Simulation summary

Sc2MoAl3 (R-3m) was studied in r2SCAN, where its ΔH_f equals -0.46 eV atom⁻¹.

Within r2SCAN, TiC (No. 194) is found to have a ΔH_f of -0.83 eV atom⁻¹. As measured, TiC (Fm-3m) has a formation enthalpy of -183.5 kJ/mol (298 K).

Within r2SCAN, MgZrRh2 (No. 225) is found to have a ΔH_f of -0.85 eV atom⁻¹.

CsNb16Si4Te16 (No. 87) was studied in r2SCAN+rVV10, where its ΔH_f equals -0.75 eV atom⁻¹.

Within HSE06, Mg2SnSiP4 (I-4) is found to have a ΔH_f of -0.44 eV atom⁻¹.

Within r2SCAN+rVV10, Li3VO4 (No. 215) is found to have a ΔH_f of -2.55 eV atom⁻¹.

YbCN2 (No. 166) was studied in r2SCAN, where its ΔH_f equals -0.97 eV atom⁻¹.

Within HSE06, Ca3Ga4O9 (No. 35) is found to have a ΔH_f of -2.42 eV atom⁻¹.

Within r2SCAN, PdAg3 (Cmmm) is found to have a ΔH_f of -0.06 eV atom⁻¹.

Within r2SCAN, La3RhO7 (Cmcm) is found to have a ΔH_f of -2.82 eV atom⁻¹.

Ru3Zn (No. 57) was studied in r2SCAN, where its ΔH_f equals 0.06 eV atom⁻¹.

In2SiSe4 (No. 23) was studied in r2SCAN+rVV10, where its ΔH_f equals -0.53 eV atom⁻¹.

Within PBEsol, Ru5ZnAl7 (No. 107) is found to have a ΔH_f of -0.59 eV atom⁻¹.

Ag2MgHfO4 (P2/m) was studied in r2SCAN, where its ΔH_f equals -2.21 eV atom⁻¹.

Within r2SCAN, MgIr2PtGe2 (No. 62) is found to have a ΔH_f of -0.40 eV atom⁻¹.

Within r2SCAN+rVV10, BaSrTe2 (No. 123) is found to have a ΔH_f of -2.05 eV atom⁻¹.

Within r2SCAN, Os5Si4 (R-3m) is found to have a ΔH_f of -0.18 eV atom⁻¹.

K2AgP (No. 63) was studied in r2SCAN+rVV10, where its ΔH_f equals -0.44 eV atom⁻¹.

BaPt4Si2 (No. 123) was studied in r2SCAN, where its ΔH_f equals -0.61 eV atom⁻¹.

Within r2SCAN, TaO(AsO4) (No. 62) is found to have a ΔH_f of -2.22 eV atom⁻¹.

Within r2SCAN, Al7IrW12O48 (No. 1) is found to have a ΔH_f of -2.43 eV atom⁻¹.

MgSi2B12 (No. 62) was studied in r2SCAN, where its ΔH_f equals -0.13 eV atom⁻¹.

CsInSb (No. 12) was studied in r2SCAN+rVV10, where its ΔH_f equals -0.52 eV atom⁻¹.

Within r2SCAN, Cr2B (No. 140) is found to have a ΔH_f of -0.22 eV atom⁻¹.